- Al8P5As3 (Cm), Si substituting for As (site 2 of 2), 8.33% Si: DFT (r2SCAN) unit-cell edge length a 12.91 Å, b-axis lattice constant 7.813 Å, unit-cell parameter c 6.796 Å, average bond length at the dopant site (4 nearest neighbors) 2.416 Å, atomic volume change ΔΩ/Ω_0 0.102 %